We ran GGA-PBEsol on the Si_Ga defect in tetragonal SrCuGa2Al (I-4m2, #119) (1 out of 10) and found that its average DOS within approximately ±0.4 eV of the Fermi level is 0.341 states/eV per atom.
When the Eu_Sr defect in tetragonal Sr2RhPt3Si4 (P-4m2, #115) (1 out of 8) is calculated with HSE, the average DOS within approximately ±0.4 eV of the Fermi level is 0.358 states/eV per atom, the spin polarization near the Fermi level is 2.21 %, the net magnetic moment of the simulation cell (spin only) is 7.107 Bohr magnetons and the maximum spin magnetic moment on a single atom is 6.901 Bohr magnetons.
When tetragonal YAgCu (110) (I4mm, #107) (10.0 Å slab) is calculated with PET-OMAD-S (machine-learned potential), the γ_surf is 1.0 J/m^2.
When B2 AlY (110) (10.1 Å slab) is calculated with GGA-PBEsol, the computed bandgap is 0.0 eV.
We ran LDA on monoclinic NaHClBr (Cm, #8) (remark: doubtful: it includes the strain energy of another functional's geometry) and found that its formation energy from the elements is -1.2 eV atom⁻¹.
We ran r²SCAN on triclinic Ba4SrPbCa2Se6S2 (P1, #1) and found that its formation energy from the elements is -2.1 eV atom⁻¹.
We ran GGA-PBEsol on tetragonal Hf4FeGa (P4/mcc, #124) and found that its volume is 18 Å^3/atom.
We ran HSE on the (010) surface of TaNb2Mo3 (Amm2) (9.6 Å film) and found that its computed bandgap is 0.0 eV.
When Au substituting for Pd in TiPd2 (I4/mmm) (1 in 18) is calculated with r²SCAN, the average DOS within approximately ±0.4 eV of the Fermi level is 0.574 states/eV per atom.
We ran r²SCAN on tetragonal BaIn2Po4 (I422, #97) and found that its conduction-band effective mass is 0.21 m_e.
When the V_Co⁰ defect in tetragonal W2IrCo (P4/mmm, #123) (periodic cell with 32 atoms) is calculated with r²SCAN, the average DOS within approximately ±0.4 eV of the Fermi level is 0.589 states/eV per atom.
We ran HSE on K4Y2Sb2Se7I (Cm) (close pair) and found that its computed width of the largest electronic gap close to EF is 1.631 eV and its computed energy gap between occupied and unoccupied states is 1.631 eV.
We ran BLYP on monoclinic La3In2Ga2 (C2/m, #12) (remark: doubtful: it includes the strain energy of another functional's geometry) and found that its formation energy from the elements is -0.5 eV atom⁻¹.
When trigonal Co2NiAl3 (P3m1, #156) is calculated with PBEsol+SOC, the computed bandgap is 0.0 eV.
We ran HISS on CsCl-type LiTl (110) (12.1 Å slab) (remark: doubtful) and found that its average DOS within approximately ±0.2 eV of the Fermi level is 0.311 states/eV per atom.
When the B_Al defect (site 1 of 2) in monoclinic InAl2As3 (Cc, #9) (1 out of 12) is calculated with r²SCAN, the unit cell dimension a is 7.059 Å, the unit-cell parameter b is 12.24 Å, the cell length c is 7.049 Å, the average distance from the dopant site to its 4 nearest neighbors is 2.169 Å and the volumetric strain based on volume per atom is -2.516 %.